Relaxed structures from a DFT study of these cases:
- N on Si's site with added H near the interface of Si2N2O on Si(001)
- N on Si's site near the interface of Si2N2O on Si(001)

They can include metastable forms and reference structures, such as a clean host or a free molecule. Learned potentials proposed many of the starting structures, and made any amorphous part.

A periodic cell (H9N51O25Si160), relaxed in r2SCAN:
245
Lattice="11.5491 0 0 0 11.5491 0 -0.0578 0.2343 28.0609" pbc="T T T"
O 7.35 7.474 0.097
N 11.326 0.233 0.169
N 3.502 3.336 0.359
Si 9.491 3.919 0.723
Si 6.538 11.489 0.676
Si 1.381 0.337 0.894
Si 5.101 3.704 0.927
Si 5.892 7.631 0.869
Si 1.366 7.77 0.909
Si 9.701 0.104 0.986
Si 10.478 7.814 0.997
Si 2.076 4.029 1.139
Si 1.903 9.813 2.04
Si 5.82 1.818 2.111
Si 9.626 5.878 2.088
Si 5.968 9.648 2.102
Si 5.592 5.716 2.199
Si 9.53 2.07 2.253
Si 9.762 9.683 2.257
Si 1.676 2.093 2.411
Si 1.928 5.986 2.369
Si 3.903 9.767 3.381
Si 3.812 1.929 3.488
Si 7.654 5.83 3.464
Si 7.632 2.004 3.597
Si 11.481 5.785 3.605
Si 7.792 9.632 3.577
Si 0.1 9.758 3.62
Si 11.367 2.053 3.744
Si 3.831 5.94 3.698
Si 7.708 0.048 4.918
Si 3.837 0.058 4.888
Si 3.842 3.892 4.875
Si 7.685 3.949 4.91
Si 7.698 7.727 4.933
Si -0.002 7.777 4.924
Si 3.874 7.91 4.923
Si 11.524 0.089 5.016
Si 11.488 3.956 5.054
Si 1.937 0.088 6.302
Si 5.766 0.079 6.261
Si 9.593 0.067 6.341
Si 1.939 3.907 6.279
Si 5.753 3.953 6.257
Si 1.935 7.804 6.285
Si 5.776 7.824 6.311
Si 9.629 7.776 6.318
Si 9.56 3.949 6.351
Si 5.772 2.026 7.618
Si 1.951 5.841 7.619
Si 5.745 5.86 7.644
Si 1.937 2.011 7.663
Si 9.607 2.008 7.686
Si 9.606 5.857 7.699
Si 1.916 9.721 7.67
Si 5.773 9.749 7.676
Si 9.622 9.713 7.709
Si 0.009 2.022 9.027
Si 3.861 2.042 9.008
Si 7.67 2.014 9.019
Si 0.028 5.834 8.994
Si 3.833 5.841 9.022
Si 7.663 5.845 9.029
Si 3.84 9.747 9.04
Si 7.685 9.724 9.044
Si 0.025 9.759 9.071
Si 0.023 7.765 10.325
Si 3.836 7.78 10.338
Si 7.721 0.116 10.396
Si 3.851 0.16 10.399
Si 0.006 3.93 10.41
Si 3.818 3.928 10.426
Si 7.677 3.906 10.416
Si 7.666 7.775 10.356
Si 0.085 0.167 10.466
Si 9.631 7.739 11.637
Si 9.655 0.113 11.743
Si 5.742 7.716 11.698
Si 1.927 7.859 11.696
Si 5.774 11.622 11.744
Si 5.734 3.878 11.797
Si 9.621 3.899 11.771
Si 1.897 3.998 11.83
Si 2.029 0.336 11.897
Si 5.717 9.645 12.995
Si 9.653 9.658 12.956
Si 1.949 9.825 12.988
Si 5.891 1.946 13.142
Si 5.756 5.815 13.113
Si 9.582 5.867 13.058
Si 1.915 5.977 13.102
Si 9.677 1.985 13.181
Si 1.969 2.286 13.474
Si 7.693 9.513 14.204
Si 0.024 9.846 14.29
Si 11.491 6.011 14.395
Si 3.809 9.688 14.37
Si 7.684 5.75 14.465
Si 3.843 5.854 14.475
Si 7.761 1.902 14.565
Si 11.504 2.076 14.729
N 3.247 2.673 14.686
H 3.648 1.78 15.031
Si 7.69 11.321 15.607
Si 7.625 7.713 15.731
Si 3.798 7.799 15.734
Si -0.008 8.011 15.673
Si 7.772 3.865 15.915
Si 3.638 3.977 15.872
Si 11.485 4.214 15.868
Si 3.918 11.364 15.958
Si 11.476 11.507 15.953
Si 9.573 8.209 16.916
Si 5.903 10.596 16.926
Si 5.785 3.558 17.148
Si 1.863 7.859 17.088
Si 5.683 8.126 17.066
Si 1.88 11.09 17.246
Si 9.398 11.105 17.173
Si 9.681 4.416 17.34
Si 1.764 4.643 17.306
O 9.272 1 17.99
N 1.678 6.299 18.032
N 1.903 9.432 17.986
N 9.113 9.578 18.059
N 6.045 2.127 18.227
H 10.073 3.339 18.275
O 5.31 7.234 18.43
O 1.498 3.489 18.471
N 6.193 4.628 18.543
Si 9.756 6.57 18.477
N 1.934 0.642 18.598
Si 6.148 0.44 18.717
N 8.242 7.152 19.087
Si 1.719 2.191 19.405
Si 6.593 3.226 19.447
Si 5.465 5.931 19.4
Si 8.826 1.451 19.47
Si 8.295 8.844 19.48
N 4.844 11.184 19.603
Si 3.308 0.329 19.712
Si 1.103 6.545 19.685
N 11.006 7.032 19.657
Si 1.647 9.445 19.687
N 7.486 0.461 19.87
N 8.199 3.011 19.928
H 7.874 6.671 19.903
O 6.81 9.371 19.939
N 3.356 2.035 19.971
N 4.073 5.118 20.001
O 0.068 9.647 20.024
N 2.092 7.899 20.346
O 10.099 1.165 20.431
N 2.509 10.618 20.611
Si 4.095 3.398 20.664
Si 10.84 8.396 20.725
O 5.691 3.102 20.812
N 1.318 5.3 20.787
O 6.252 6.426 20.808
Si 5.498 9.988 20.75
N 0.788 2.478 20.924
N 9.222 8.783 20.945
Si 2.975 5.458 21.253
N 4.719 8.56 21.425
Si 7.475 0.323 21.585
Si 10.822 2.066 21.574
Si 8.395 3.26 21.649
O 10.009 3.491 21.755
Si 1.32 3.885 21.782
Si 3.065 8.115 21.811
N 3.037 3.861 21.882
N 6.009 11.118 21.988
H 7.658 4.431 22.099
Si 5.902 7.417 22.085
O -0.029 8.202 22.193
Si 2.407 10.768 22.283
N 8.694 10.969 22.34
N 8.017 1.765 22.469
N 3.035 6.569 22.526
Si 8.67 9.284 22.483
N 7.158 8.45 22.73
O 3.595 11.724 22.728
O 1.055 11.409 22.843
N 2.591 9.25 22.992
Si 5.119 0.316 23.217
N 10.734 1.424 23.2
Si 9.119 0.717 23.399
N 5.154 2.03 23.374
H 6.034 2.526 23.414
N 0.785 4.245 23.435
N 5.372 6.365 23.455
H 6.766 8.775 23.616
Si 11.091 8.077 23.752
Si 0.793 1.079 23.881
O 7.938 6.051 23.861
N 10.525 6.499 23.937
N 9.719 9.123 23.92
N 2.184 2.114 23.961
Si 3.765 5.963 23.994
Si 3.86 2.599 24.296
N 3.479 4.306 24.443
Si 11.307 5.099 24.422
Si 6.517 5.96 24.607
Si 2.195 9.36 24.648
Si 1.873 3.667 24.668
Si 9.201 5.944 24.821
N 5.399 11.355 24.816
N 0.872 8.222 24.852
H 1.792 10.701 24.948
N 8.512 11.575 24.904
N 9.863 4.354 25.019
H 5.235 10.404 25.121
O 6.539 4.464 25.23
Si 9.191 10.04 25.281
O 0.545 0.708 25.443
N 3.205 6.782 25.411
O 3.454 9.295 25.745
O 6.423 7.112 25.766
N 0.665 5.532 25.87
Si 1.506 6.984 25.875
N 4.119 2.073 25.967
Si 5.408 0.971 26.072
N 6.852 1.956 26.15
O 8.057 9.198 26.107
O 8.907 6.692 26.236
N 9.785 1.744 26.331
N 1.621 3.236 26.34
O 10.394 10.492 26.291
Si 8.249 0.985 26.37
Si 10.966 0.478 26.544
Si 9.753 3.438 26.45
Si 6.867 3.624 26.604
Si 7.687 7.708 26.597
Si 3.549 7.94 26.654
Si 2.937 2.435 27.145
Si 0.791 4.423 27.257
N 8.362 3.888 27.371
N 1.986 7.668 27.395
O 5.442 11.656 27.464
O 5.778 4.246 27.585
H 10.014 8.187 27.646
N 10.781 3.992 27.699
O 4.71 8.02 27.741
O 2.406 1.014 27.79
N 8.138 0.291 28.008

A periodic cell (H9N51O25Si160), relaxed in r2SCAN:
245
Lattice="11.5491 0 0 0 11.5491 0 -0.0578 0.2343 28.0609" pbc="T T T"
O 7.353 7.462 0.097
N 11.332 0.238 0.171
N 3.508 3.338 0.364
Si 9.496 3.924 0.728
Si 6.543 11.492 0.68
Si 1.387 0.338 0.897
Si 5.107 3.708 0.93
Si 5.899 7.629 0.872
Si 1.372 7.772 0.915
Si 9.706 0.11 0.99
Si 10.486 7.816 0.992
Si 2.083 4.031 1.147
Si 1.912 9.816 2.038
Si 5.828 1.821 2.111
Si 9.634 5.883 2.085
Si 5.977 9.649 2.099
Si 5.599 5.717 2.201
Si 9.77 9.686 2.25
Si 9.538 2.075 2.254
Si 1.682 2.093 2.416
Si 1.934 5.99 2.374
Si 3.914 9.771 3.376
Si 3.821 1.933 3.487
Si 7.665 5.831 3.459
Si 7.641 2.005 3.596
Si 11.484 5.791 3.607
Si 7.804 9.634 3.568
Si 0.107 9.765 3.612
Si 11.372 2.058 3.747
Si 3.84 5.945 3.699
Si 7.722 0.047 4.912
Si 3.851 0.059 4.883
Si 3.853 3.897 4.874
Si 7.698 3.952 4.905
Si 7.715 7.729 4.92
Si 0.001 7.79 4.916
Si 3.888 7.917 4.918
Si 11.531 0.09 5.013
Si 11.493 3.962 5.055
Si 5.768 3.958 6.25
Si 1.949 0.089 6.292
Si 5.782 0.079 6.254
Si 9.602 0.065 6.34
Si 1.948 3.913 6.272
Si 1.94 7.81 6.266
Si 5.801 7.83 6.294
Si 9.636 7.79 6.315
Si 9.566 3.954 6.354
Si 1.952 2.012 7.649
Si 5.793 2.029 7.605
Si 1.96 5.854 7.601
Si 5.772 5.872 7.626
Si 9.613 2.006 7.681
Si 9.623 5.874 7.69
Si 1.922 9.719 7.654
Si 5.799 9.746 7.664
Si 9.612 9.719 7.722
Si 0.022 2.013 9.006
Si 3.881 2.043 8.985
Si 7.683 2.025 9.021
Si 0.045 5.831 8.988
Si 3.853 5.862 8.982
Si 7.688 5.878 9.019
Si 3.86 9.724 9.001
Si 0.031 9.74 9.056
Si 7.68 9.763 9.082
Si 3.884 0.127 10.336
Si 0.039 7.754 10.33
Si 3.854 7.778 10.329
Si 0.069 0.145 10.43
Si 0.037 3.915 10.391
Si 7.722 3.941 10.385
Si 3.862 3.956 10.365
Si 7.662 7.796 10.371
Si 7.678 0.162 10.454
Si 9.64 7.755 11.635
Si 9.661 0.129 11.74
Si 5.787 3.944 11.719
Si 1.951 7.807 11.7
Si 5.736 7.763 11.725
Si 5.713 0.145 11.806
Si 2.047 0.212 11.788
Si 1.956 3.935 11.774
Si 9.66 3.898 11.756
Si 9.593 5.87 13.039
Si 5.673 9.691 13.037
Si 9.643 9.675 12.957
Si 1.978 9.768 12.995
Si 5.749 5.836 13.106
Si 1.962 5.895 13.081
Si 9.719 1.996 13.191
Si 5.556 2.113 13.167
Si 2.31 2.118 13.269
N 3.97 2.463 13.975
Si 7.678 9.542 14.208
Si 0.032 9.854 14.266
Si 7.695 5.769 14.448
Si -0.026 6.04 14.352
Si 7.675 1.922 14.495
Si 3.844 5.711 14.511
Si 3.783 9.698 14.461
Si 0.19 2.009 14.672
Si 4.028 3.487 15.442
Si 7.617 11.355 15.611
Si 11.503 4.184 15.745
Si 3.776 7.716 15.747
Si 7.61 7.724 15.723
Si -0.016 8.024 15.659
Si 7.856 3.869 15.87
Si 3.82 11.498 15.96
Si 11.489 11.491 15.958
H 2.822 3.169 16.274
Si 9.559 8.225 16.908
Si 5.796 10.593 16.894
Si 5.915 3.483 17.096
Si 1.836 7.886 17.096
Si 5.662 8.116 17.059
Si 9.363 11.131 17.144
Si 9.741 4.426 17.33
Si 1.883 11.066 17.255
Si 1.354 4.748 17.476
O 9.285 1.015 17.989
N 1.867 9.41 18.022
N 9.099 9.596 18.046
N 1.572 6.327 18.098
N 6.1 2.09 18.21
H 10.126 3.343 18.262
O 5.314 7.219 18.432
O 1.471 3.498 18.492
N 6.175 4.592 18.516
Si 9.765 6.605 18.486
N 1.896 0.63 18.622
Si 6.158 0.401 18.699
N 8.242 7.159 19.085
Si 1.696 2.166 19.429
Si 6.591 3.203 19.437
Si 5.466 5.908 19.381
Si 8.825 1.442 19.471
Si 8.279 8.86 19.469
N 4.842 11.191 19.614
Si 3.303 0.327 19.707
N 10.98 7.059 19.706
Si 1.628 9.458 19.715
Si 1.068 6.591 19.789
N 7.496 0.437 19.867
N 8.199 3.007 19.924
H 7.874 6.683 19.904
O 6.789 9.364 19.933
N 3.343 2.041 19.952
N 4.066 5.112 19.995
O 0.053 9.68 20.058
O 10.099 1.168 20.436
N 2.075 7.916 20.39
N 2.515 10.619 20.625
Si 4.09 3.395 20.652
O 5.682 3.08 20.795
N 1.313 5.3 20.816
O 6.248 6.407 20.798
Si 10.81 8.438 20.752
Si 5.488 9.988 20.754
N 0.781 2.482 20.94
N 9.191 8.807 20.947
Si 2.983 5.454 21.261
N 4.716 8.553 21.428
Si 7.475 0.317 21.584
Si 10.81 2.068 21.586
Si 8.388 3.26 21.645
O 10.002 3.495 21.758
Si 1.326 3.879 21.808
Si 3.07 8.12 21.838
N 3.042 3.855 21.883
N 6.008 11.115 21.992
H 7.643 4.429 22.089
Si 5.9 7.403 22.074
O 11.501 8.232 22.211
Si 2.412 10.774 22.297
N 8.688 10.971 22.357
N 8.013 1.765 22.465
N 3.036 6.566 22.534
Si 8.652 9.287 22.496
N 7.149 8.438 22.733
O 3.597 11.734 22.737
O 1.056 11.413 22.851
N 2.599 9.258 23.012
Si 5.123 0.32 23.221
N 10.729 1.426 23.209
Si 9.11 0.722 23.409
N 5.156 2.035 23.377
H 6.036 2.531 23.428
N 0.787 4.244 23.449
N 5.375 6.355 23.45
H 6.76 8.733 23.63
Si 11.082 8.088 23.772
Si 0.791 1.083 23.888
O 7.943 6.047 23.855
N 10.531 6.503 23.942
N 9.701 9.121 23.936
N 2.182 2.119 23.965
Si 3.77 5.962 24.001
Si 3.86 2.599 24.3
N 3.48 4.307 24.449
Si 11.311 5.104 24.432
Si 6.523 5.96 24.603
Si 1.875 3.67 24.685
Si 2.194 9.369 24.667
Si 9.202 5.945 24.82
N 5.405 11.36 24.819
N 0.87 8.229 24.865
N 8.506 11.583 24.914
N 9.866 4.359 25.023
H 1.788 10.71 24.963
H 5.257 10.407 25.123
O 6.546 4.467 25.231
Si 9.181 10.047 25.293
O 0.546 0.714 25.449
N 3.21 6.791 25.411
O 6.427 7.119 25.754
O 3.452 9.303 25.761
N 0.676 5.532 25.874
Si 1.511 6.987 25.881
N 4.12 2.074 25.97
Si 5.412 0.974 26.077
O 8.049 9.207 26.122
N 6.853 1.963 26.156
O 8.908 6.699 26.23
N 9.787 1.75 26.335
O 10.392 10.499 26.294
Si 8.25 0.994 26.38
N 1.625 3.235 26.351
Si 9.756 3.444 26.455
Si 10.967 0.484 26.55
Si 6.87 3.631 26.609
Si 7.686 7.71 26.598
Si 3.553 7.942 26.661
Si 2.943 2.436 27.153
Si 0.797 4.425 27.268
N 8.365 3.894 27.375
N 1.993 7.665 27.4
O 5.447 11.658 27.466
O 5.778 4.256 27.584
H 10.027 8.185 27.64
N 10.785 3.998 27.701
O 4.719 8.017 27.741
O 2.415 1.013 27.794
N 8.142 0.298 28.013

A periodic cell (H9N51O25Si160), relaxed in r2SCAN:
245
Lattice="11.5491 0 0 0 11.5491 0 -0.0578 0.2343 28.0609" pbc="T T T"
O 7.352 7.478 0.101
N 11.32 0.229 0.167
N 3.493 3.322 0.367
Si 9.489 3.904 0.718
Si 6.533 11.475 0.667
Si 1.376 0.324 0.89
Si 5.095 3.687 0.925
Si 5.888 7.621 0.865
Si 1.362 7.756 0.916
Si 9.695 0.085 0.982
Si 10.476 7.786 0.998
Si 2.066 4.009 1.147
Si 5.811 1.79 2.104
Si 9.622 5.848 2.087
Si 5.963 9.627 2.104
Si 1.891 9.791 2.05
Si 9.523 2.044 2.247
Si 5.586 5.693 2.187
Si 9.753 9.654 2.251
Si 1.669 2.065 2.416
Si 1.922 5.963 2.372
Si 3.896 9.721 3.387
Si 3.806 1.881 3.486
Si 7.645 5.776 3.452
Si 7.624 1.951 3.591
Si 11.473 5.736 3.602
Si 7.79 9.579 3.578
Si 0.082 9.709 3.628
Si 11.355 2.002 3.743
Si 3.827 5.893 3.695
Si 3.835 3.84 4.872
Si 7.672 3.893 4.9
Si 7.693 7.655 4.925
Si 11.524 7.715 4.929
Si 3.868 7.852 4.928
Si 7.702 11.542 4.917
Si 3.828 11.557 4.891
Si 11.505 11.585 5.022
Si 11.475 3.904 5.052
Si 1.928 3.84 6.272
Si 5.746 3.883 6.253
Si 9.542 3.875 6.344
Si 1.918 7.725 6.277
Si 5.779 7.742 6.306
Si 9.606 7.67 6.335
Si 1.923 11.57 6.301
Si 5.76 11.559 6.261
Si 9.576 11.543 6.353
Si 5.765 1.956 7.616
Si 1.935 5.763 7.621
Si 5.745 5.778 7.649
Si 1.924 1.943 7.659
Si 9.583 1.945 7.689
Si 9.588 5.741 7.742
Si 1.893 9.637 7.652
Si 9.581 9.613 7.695
Si 5.774 9.663 7.661
Si -0.01 1.94 9.017
Si 7.654 1.945 9.034
Si 3.85 1.955 8.997
Si 0.031 5.693 9.029
Si 3.826 5.748 9.01
Si -0.017 9.624 9.032
Si 3.832 9.627 8.996
Si 7.636 5.724 9.078
Si 7.664 9.645 9.064
Si -0.001 7.642 10.321
Si 3.827 7.678 10.328
Si 3.845 11.576 10.328
Si 3.825 3.841 10.417
Si 7.649 7.68 10.366
Si -0.011 11.582 10.377
Si 7.681 11.598 10.408
Si 0.045 3.788 10.488
Si 7.625 3.787 10.506
Si 9.616 7.67 11.648
Si 5.724 7.602 11.703
Si 1.911 7.651 11.678
Si 5.73 11.547 11.73
Si 1.942 11.61 11.703
Si 9.624 11.618 11.745
Si 9.621 3.832 11.803
Si 1.997 3.747 11.919
Si 5.648 3.718 11.897
Si 1.895 9.637 12.917
Si 9.627 9.611 12.946
Si 5.703 9.56 12.954
Si 5.729 5.713 13.144
Si 1.923 5.788 13.129
Si 9.575 5.815 13.087
Si 9.677 1.938 13.218
Si 5.433 1.74 13.315
Si 2.247 1.758 13.358
N 3.852 1.342 14.177
Si 7.665 9.508 14.197
Si 3.769 9.615 14.276
Si 0.005 9.803 14.267
Si 11.501 5.962 14.412
Si 7.633 1.894 14.531
Si 7.666 5.75 14.491
Si 3.832 5.802 14.53
Si 0.127 2 14.712
Si 3.797 11.572 15.528
Si 7.68 11.343 15.584
Si 7.584 7.743 15.746
Si 3.763 7.804 15.723
Si -0.025 7.996 15.671
H 3.303 2.913 15.818
Si 7.809 3.858 15.912
Si 0.055 4.175 15.883
Si 11.436 11.477 15.938
Si 3.775 4.238 16.298
Si 5.783 10.813 16.791
Si 9.551 8.215 16.913
Si 1.851 7.944 17.086
Si 5.623 8.234 17.052
Si 9.37 11.117 17.167
Si 1.858 11.21 17.18
Si 5.901 3.735 17.262
Si 9.753 4.401 17.325
Si 1.79 4.781 17.413
N 1.969 9.55 17.944
O 9.293 1.014 17.991
N 9.098 9.591 18.05
N 1.647 6.422 18.074
N 6.071 2.255 18.283
H 10.091 3.344 18.302
O 5.31 7.321 18.43
N 1.974 0.743 18.544
O 1.493 3.598 18.537
Si 9.763 6.591 18.483
Si 6.142 0.547 18.693
N 6.336 4.753 18.65
N 8.251 7.167 19.105
Si 1.743 2.268 19.412
Si 5.506 6.034 19.429
Si 8.854 1.484 19.471
Si 6.65 3.315 19.524
Si 8.287 8.867 19.473
N 4.856 11.25 19.579
Si 3.324 0.4 19.688
Si 1.091 6.635 19.721
N 10.989 7.082 19.679
Si 1.66 9.531 19.653
N 7.494 0.509 19.849
H 7.916 6.694 19.939
O 6.803 9.417 19.907
N 3.383 2.102 19.967
N 8.249 3.043 19.965
N 4.109 5.188 19.997
O 0.069 9.694 19.972
N 2.094 7.989 20.343
O 10.128 1.199 20.435
N 2.497 10.71 20.588
Si 4.123 3.463 20.668
Si 10.832 8.465 20.713
Si 5.507 10.052 20.728
N 1.331 5.373 20.797
O 6.265 6.527 20.839
N 0.813 2.526 20.934
O 5.716 3.179 20.863
N 9.213 8.839 20.939
Si 2.995 5.521 21.241
N 4.719 8.638 21.428
Si 7.491 0.374 21.572
Si 10.851 2.097 21.583
Si 8.442 3.3 21.678
O 10.054 3.528 21.781
Si 1.335 3.946 21.783
Si 3.069 8.182 21.808
N 3.052 3.926 21.873
N 6.022 11.176 21.968
H 7.707 4.479 22.113
Si 5.896 7.498 22.114
O -0.031 8.271 22.18
Si 2.414 10.83 22.268
N 8.707 11.016 22.331
N 8.035 1.807 22.48
N 3.05 6.631 22.516
Si 8.672 9.334 22.482
O 3.609 0.229 22.704
N 7.154 8.522 22.752
O 1.065 11.459 22.844
N 2.59 9.313 22.985
Si 5.13 0.358 23.205
N 10.745 1.456 23.21
Si 9.129 0.75 23.405
N 5.169 2.068 23.384
H 6.046 2.57 23.417
N 0.803 4.293 23.437
N 5.372 6.421 23.466
H 6.771 8.87 23.633
Si 11.092 8.111 23.739
Si 0.804 1.12 23.891
O 7.936 6.088 23.855
N 10.529 6.529 23.924
N 9.72 9.154 23.913
N 2.195 2.155 23.957
Si 3.766 6.007 23.989
Si 3.87 2.633 24.302
N 3.493 4.344 24.441
Si 11.312 5.131 24.422
Si 6.518 5.992 24.61
Si 2.19 9.397 24.643
Si 1.887 3.707 24.669
Si 9.202 5.971 24.808
N 0.876 8.247 24.838
N 5.395 11.374 24.799
N 8.511 11.592 24.9
N 9.864 4.38 25.008
H 1.777 10.731 24.961
H 5.205 10.426 25.097
O 6.544 4.49 25.226
Si 9.194 10.06 25.279
N 3.198 6.812 25.408
O 0.556 0.749 25.453
O 3.45 9.322 25.742
O 6.428 7.134 25.774
N 0.66 5.558 25.876
Si 1.502 7.011 25.873
N 4.117 2.086 25.968
Si 5.407 0.981 26.066
N 6.85 1.966 26.145
O 8.07 9.215 26.115
O 8.912 6.71 26.228
N 9.781 1.759 26.326
N 1.629 3.263 26.335
O 10.407 10.511 26.275
Si 8.247 0.997 26.369
Si 9.75 3.457 26.436
Si 10.968 0.499 26.542
Si 6.864 3.636 26.596
Si 7.695 7.725 26.602
Si 3.543 7.965 26.652
Si 2.929 2.437 27.143
Si 0.789 4.438 27.259
N 8.359 3.899 27.361
N 1.98 7.691 27.393
O 5.442 11.651 27.449
O 5.766 4.234 27.579
H 10.023 8.163 27.645
N 10.779 3.997 27.689
O 4.708 8.026 27.736
O 2.391 1.013 27.778
N 8.134 0.285 27.999

A periodic cell (H9N51O25Si160, charge +1, net moment 1 μB), relaxed in r2SCAN:
245
Lattice="11.5491 0 0 0 11.5491 0 -0.0578 0.2343 28.0609" pbc="T T T"
O 7.357 7.475 0.101
N 11.325 0.233 0.167
N 3.498 3.325 0.368
Si 9.492 3.909 0.714
Si 6.54 11.478 0.666
Si 1.382 0.328 0.887
Si 5.1 3.692 0.922
Si 5.894 7.622 0.864
Si 1.369 7.761 0.913
Si 9.701 0.09 0.98
Si 10.484 7.791 0.993
Si 2.072 4.015 1.144
Si 1.9 9.796 2.044
Si 5.818 1.795 2.1
Si 9.63 5.853 2.082
Si 5.972 9.629 2.101
Si 9.531 2.05 2.244
Si 5.594 5.697 2.186
Si 9.763 9.659 2.246
Si 1.676 2.071 2.412
Si 1.931 5.969 2.368
Si 7.656 5.783 3.446
Si 3.905 9.728 3.38
Si 3.814 1.888 3.479
Si 7.633 1.958 3.586
Si 11.482 5.743 3.596
Si 7.8 9.585 3.572
Si 0.093 9.716 3.622
Si 11.363 2.009 3.738
Si 3.835 5.9 3.692
Si 3.845 3.847 4.865
Si 7.685 3.901 4.893
Si -0.011 7.723 4.922
Si 7.709 7.663 4.917
Si 3.878 7.862 4.92
Si 7.714 11.548 4.909
Si 3.839 11.564 4.883
Si 11.518 0.043 5.014
Si 11.487 3.911 5.045
Si 5.758 3.893 6.243
Si 5.772 11.568 6.25
Si 1.94 3.849 6.265
Si 9.556 3.885 6.336
Si 1.93 7.735 6.272
Si 9.624 7.68 6.326
Si 5.793 7.753 6.291
Si 1.936 11.578 6.292
Si 9.59 11.551 6.343
Si 1.939 1.952 7.649
Si 5.782 1.965 7.602
Si 1.948 5.771 7.614
Si 5.762 5.792 7.631
Si 1.906 9.65 7.649
Si 5.792 9.672 7.647
Si 9.598 1.953 7.677
Si 9.605 5.751 7.731
Si 9.599 9.623 7.687
Si 0.005 1.951 9.005
Si 3.868 1.965 8.982
Si 7.67 1.955 9.021
Si 0.046 5.705 9.024
Si 3.846 5.769 8.991
Si -0.001 9.635 9.031
Si 3.853 9.629 8.983
Si 7.68 9.653 9.048
Si 7.652 5.743 9.059
Si 0.008 7.653 10.318
Si 3.838 7.687 10.325
Si 3.897 11.584 10.309
Si 3.87 3.859 10.388
Si 7.658 7.694 10.352
Si 0.002 11.602 10.374
Si 7.704 11.606 10.389
Si 0.058 3.791 10.479
Si 7.65 3.808 10.478
Si 9.621 7.682 11.636
Si 5.737 7.616 11.692
Si 1.918 7.657 11.675
Si 1.98 11.565 11.669
Si 5.771 11.558 11.73
Si 9.634 11.614 11.742
Si 9.63 3.858 11.793
Si 5.688 3.743 11.877
Si 2.037 3.798 11.878
Si 1.907 9.632 12.938
Si 5.715 9.569 12.95
Si 9.624 9.612 12.946
Si 5.743 5.731 13.132
Si 1.936 5.803 13.138
Si 9.571 5.834 13.081
Si 2.533 1.764 13.167
Si 9.588 1.954 13.191
Si 5.53 1.773 13.306
N 3.942 1.409 14.194
H 1.208 1.843 14.189
Si 7.668 9.509 14.202
Si 3.788 9.632 14.281
Si -0.003 9.815 14.265
Si 11.494 5.982 14.397
Si 3.852 5.808 14.521
Si 7.667 5.762 14.491
Si 7.628 1.905 14.563
Si 11.283 2.044 14.937
Si 3.821 11.583 15.549
Si 7.672 11.338 15.591
Si 3.766 7.81 15.729
Si -0.028 8.007 15.681
Si 7.582 7.746 15.753
Si 7.784 3.88 15.923
Si -0.009 4.248 15.93
Si 11.392 11.432 15.99
Si 3.791 4.251 16.262
Si 5.785 10.802 16.812
Si 9.542 8.208 16.927
Si 1.852 7.936 17.089
Si 5.622 8.226 17.064
Si 9.335 11.099 17.2
Si 1.855 11.215 17.197
Si 5.876 3.713 17.265
Si 9.696 4.421 17.371
Si 1.792 4.755 17.405
N 1.966 9.549 17.94
O 9.279 1.01 17.996
N 1.649 6.405 18.065
N 9.079 9.577 18.065
N 6.064 2.244 18.284
H 10.086 3.335 18.295
O 5.308 7.316 18.434
O 1.494 3.583 18.529
Si 9.753 6.593 18.511
N 1.967 0.739 18.553
N 6.317 4.741 18.644
Si 6.136 0.54 18.711
N 8.239 7.162 19.119
Si 1.74 2.264 19.425
Si 5.495 6.025 19.432
Si 8.847 1.482 19.482
Si 6.643 3.308 19.526
Si 8.276 8.858 19.496
N 4.85 11.242 19.585
Si 3.321 0.394 19.701
Si 1.093 6.625 19.721
N 10.991 7.077 19.683
Si 1.656 9.525 19.657
N 7.489 0.505 19.857
H 7.899 6.684 19.95
O 6.795 9.414 19.912
N 3.38 2.097 19.97
N 8.244 3.043 19.964
N 4.1 5.178 19.995
O 0.063 9.686 19.96
N 2.092 7.982 20.337
O 10.128 1.197 20.432
N 2.489 10.703 20.59
Si 4.119 3.456 20.676
Si 10.833 8.463 20.721
Si 5.502 10.046 20.742
N 1.329 5.363 20.794
O 6.258 6.518 20.839
N 0.81 2.523 20.934
O 5.712 3.171 20.864
N 9.212 8.832 20.948
Si 2.992 5.514 21.245
N 4.716 8.629 21.429
Si 7.488 0.369 21.583
Si 10.847 2.094 21.587
Si 8.438 3.299 21.683
O 10.05 3.526 21.776
Si 1.331 3.941 21.79
Si 3.066 8.176 21.811
N 3.048 3.921 21.877
N 6.019 11.172 21.974
H 7.701 4.478 22.115
Si 5.893 7.49 22.118
O -0.026 8.277 22.183
Si 2.409 10.826 22.273
N 8.707 11.012 22.334
N 8.035 1.803 22.48
N 3.047 6.626 22.516
Si 8.67 9.33 22.493
O 3.607 0.231 22.69
N 7.15 8.52 22.751
O 1.061 11.456 22.844
N 2.591 9.309 22.986
Si 5.123 0.359 23.209
N 10.744 1.455 23.212
Si 9.129 0.747 23.409
N 5.165 2.069 23.381
H 6.046 2.563 23.434
N 0.8 4.288 23.437
N 5.372 6.416 23.466
H 6.765 8.866 23.632
Si 11.094 8.112 23.745
Si 0.805 1.118 23.893
O 7.936 6.089 23.852
N 10.531 6.529 23.921
N 9.72 9.152 23.919
N 2.195 2.153 23.958
Si 3.766 6.004 23.993
Si 3.869 2.633 24.305
N 3.49 4.343 24.442
Si 11.311 5.131 24.421
Si 6.52 5.99 24.61
Si 2.193 9.397 24.647
Si 1.885 3.706 24.673
Si 9.203 5.973 24.806
N 0.878 8.248 24.841
N 5.389 11.375 24.801
N 8.511 11.591 24.902
N 9.864 4.381 25.006
H 1.785 10.734 24.958
H 5.209 10.425 25.1
O 6.546 4.488 25.223
Si 9.194 10.059 25.285
N 3.201 6.813 25.407
O 0.558 0.745 25.453
O 3.453 9.322 25.744
O 6.428 7.133 25.773
N 0.667 5.556 25.872
Si 1.505 7.01 25.873
N 4.121 2.088 25.969
Si 5.408 0.981 26.068
N 6.852 1.967 26.146
O 8.068 9.216 26.118
O 8.915 6.712 26.225
N 9.785 1.76 26.324
N 1.631 3.26 26.338
O 10.407 10.512 26.279
Si 8.25 0.999 26.37
Si 9.753 3.458 26.435
Si 10.971 0.499 26.543
Si 6.866 3.636 26.595
Si 7.696 7.724 26.601
Si 3.548 7.965 26.653
Si 2.934 2.438 27.144
Si 0.792 4.438 27.258
N 8.362 3.9 27.36
N 1.985 7.689 27.393
O 5.446 11.652 27.451
O 5.77 4.241 27.577
H 10.029 8.164 27.64
N 10.781 4 27.687
O 4.711 8.027 27.738
O 2.399 1.013 27.779
N 8.14 0.289 28.001
